| Compound | System | Theory | Remark | ²H NMR quadrupolar coupling parameter C_Q [MHz] | η (EFG) |
|---|---|---|---|---|---|
| a-InGaZnO4 (cooling rate 270 K/ps) | H atom (neighbours In at 1.76 Å (which has 5 O); nearest O at 2.50 and 2.73 Å) at interstitial H (charge -1; as H on metal; nearest metals In at 1.8 Å, In at 2.8 Å, Zn at 3.1 Å, Ga at 3.1 Å and Zn at 3.3 Å) | LAK on r²SCAN geometries | such values missed their lab check, which had only other elements; a learned potential made the glass; usually not the lowest form at this charge | 0.058 | 0.05 |
| a-InGaZnO (In:Ga:Zn = 1:2:1) | H atom (neighbours Zn at 1.73 Å (which has 3 O), In at 1.97 Å (5 O); nearest O at 2.78 and 2.81 Å) at an O vacancy holding one H (charge -1; as H on metal; the missing O was bonded to 1 In, 2 Ga and 1 Zn; nearest metals Zn at 1.8 Å, In at 2.2 Å, Ga at 2.4 Å, Ga at 3.1 Å and Zn at 3.4 Å) | LAK on r²SCAN geometries | such values missed their lab check, which had only other elements; a learned potential made the glass; it may ionize in a larger cell; metals trap two of the electrons, and in HSE06 such forms are almost never as stable as charge +1 | 0.052 | 0.25 |
| In2O3 in the amorphous phase | H atom (of a hydroxyl; nearest O at 0.983 and 1.99 Å; its O has In at 2.10 Å (which has 4 O), In at 2.13 Å (5 O)) at interstitial H (charge +1; as a hydroxyl; nearest metals In at 2.7 Å, In at 2.8 Å, In at 3.1 Å, In at 3.2 Å and In at 3.2 Å) | r2SCAN meta-GGA | such values missed their lab check, which had only other elements; a learned potential made the glass; includes a lasting rearrangement of the glass | 0.241 | 0.08 |
| a-InGaZnO (In:Ga:Zn = 2:2:1) | H atom (neighbours In at 1.75 Å (which has 4 O); nearest O at 2.50 and 2.70 Å) at interstitial H (charge -1; as H on metal; nearest metals In at 1.8 Å, Ga at 2.7 Å, In at 2.9 Å, Ga at 3.3 Å and Ga at 3.7 Å) | r2SCAN meta-GGA | such values missed their lab check, which had only other elements; a learned potential made the glass; usually not the lowest form at this charge; includes a lasting rearrangement of the glass | 0.055 | 0.05 |
| a-InGaZnO (In:Ga:Zn = 1:3:2) | H atom (of a hydroxyl; nearest O at 0.981 and 2.07 Å; its O has Ga at 1.88 Å (which has 4 O), Zn at 1.97 Å (4 O), Zn at 2.39 Å (5 O)) at interstitial H (charge +1; as a hydroxyl; nearest metals Ga at 2.3 Å, Zn at 2.4 Å, Zn at 2.7 Å, Zn at 2.7 Å and Ga at 3.2 Å) | HSE06 on r²SCAN geometries | such values missed their lab check, which had only other elements; a learned potential made the glass | 0.249 | 0.08 |
| a-InGaZnO (In:Ga:Zn = 1:1:2) | H atom (of a hydroxyl; nearest O at 0.969 and 2.40 Å; its O has Zn at 2.08 Å (which has 5 O), Zn at 2.10 Å (4 O), In at 2.35 Å (3 O)) at interstitial H (charge -1; as a hydroxyl; nearest metals Zn at 2.3 Å, Zn at 2.5 Å, Zn at 2.6 Å, In at 2.9 Å and Zn at 2.9 Å) | r2SCAN meta-GGA | such values missed their lab check, which had only other elements; a learned potential made the glass; it may ionize in a larger cell; metals trap two of the electrons, and in HSE06 such forms are almost never as stable as charge +1; includes a lasting rearrangement of the glass | 0.294 | 0.03 |
| indium gallium oxide (amorphous, 1 In per 5 Ga) | H atom (of a hydroxyl; nearest O at 0.995 and 1.69 Å; its O has Ga at 1.96 Å (which has 5 O), In at 2.15 Å (6 O)) at interstitial H (charge +1; as a hydroxyl; nearest metals Ga at 2.4 Å, Ga at 2.5 Å, In at 2.5 Å, Ga at 2.8 Å and Ga at 2.9 Å) | r2SCAN meta-GGA | such values missed their lab check, which had only other elements; a learned potential made the glass | 0.200 | 0.12 |
| amorphous In-Ga oxide (In:Ga = 3:1) | H atom (of a hydroxyl; nearest O at 0.983 and 1.77 Å; its O has In at 2.10 Å (which has 4 O), In at 2.21 Å (6 O)) at interstitial H (charge -1; as a hydroxyl; nearest metals In at 2.6 Å, In at 2.8 Å, In at 2.8 Å, In at 2.9 Å and Ga at 3.0 Å) | r2SCAN meta-GGA | such values missed their lab check, which had only other elements; a learned potential made the glass; the structure isn't a minimum in HSE06; it may ionize in a larger cell; metals trap two of the electrons, and in HSE06 such forms are almost never as stable as charge +1; includes a lasting rearrangement of the glass | 0.236 | 0.06 |